We ran HSE06 on diffusion of the pair of substitutional Ge and a vacancy on Si sites along the Σ13 (510)[001] symmetric tilt grain boundary in diamond-cubic Si (q = 0) (remark: not checked against measurements) and found that its energy of the segregated defect minus that of the same defect in bulk Si is -1.69 eV.